| compound | symmetry | case | theory | remark | conductance in the ballistic limit [G₀] | Sharvin conductance per unit area [×10¹⁵ S/m²] | area-normalized ballistic conductance relative to bulk | σ/σ_bulk (same constant τ) | majority-spin fraction of the ballistic conductance [%] |
|---|---|---|---|---|---|---|---|---|---|
| ScAl | Pm3̄m | free-standing wire, 1 nm across and running along [111],, periodic Al₁₂Sc₁₂ cell of 24 atoms, current parallel to the wire, at 300 K | DFT (r2SCAN) | not checked against measurements; partly reconstructed from the ideal cut; magnetic here, unlike the bulk, perhaps spuriously; gapped, so only thermal carriers conduct and the value is very unsure | 0.356 | 0.0350 | 0.0919 | 0.0184 | 83 |